DFT results

With r2SCAN, we obtain for Ca2MnCrN4 (calcium manganese chromium nitride) (No. 59) a formation energy from the elements of -0.93 eV atom⁻¹. Calculations on Cs2PbCeSe4 (cesium lead cerium selenide) (No. 10) with r²SCAN+rVV10 yield a formation energy from the elements of -1.48 eV atom⁻¹. Calculations on C7H9CuMo3N5O10 (No. 11) with r²SCAN+rVV10 yield a formation energy from the elements of -0.78 eV atom⁻¹. Calculations on NaPuH2F6 (No. 14) with r²SCAN+U yield a formation energy from the elements of -2.92 eV atom⁻¹. With r2SCAN, we obtain for AgAuSe (C2/m) a formation energy from the elements of -0.12 eV atom⁻¹. With r2SCAN, we obtain for SiO2 (No. 198) a formation energy from the elements of -3.01 eV atom⁻¹. Experimentally, SiO2 (alpha, P3121) has a formation enthalpy of -910.94 kJ/mol (298 K). With r²SCAN+U, we obtain for RbCeIn2Cl6 (rubidium cerium indium chloride) (No. 146) a formation energy from the elements of -1.89 eV atom⁻¹. Calculations on ZnRuN5H13O2Cl4 (No. 36) with r²SCAN+rVV10 yield a formation energy from the elements of -0.73 eV atom⁻¹. With r²SCAN+rVV10, we obtain for bobierrite (Mg3(PO4)2·8H2O) a formation energy from the elements of -1.73 eV atom⁻¹. With r²SCAN+rVV10, we obtain for Rb3TeSe2 (No. 189) a formation energy from the elements of -1.06 eV atom⁻¹. Calculations on BaMgGe (barium magnesium germanide) (No. 198) with r2SCAN yield a formation energy from the elements of -0.56 eV atom⁻¹. Calculations on Bi2ZnF11 (bismuth zinc fluoride) (No. 72) with r2SCAN yield a formation energy from the elements of -2.10 eV atom⁻¹.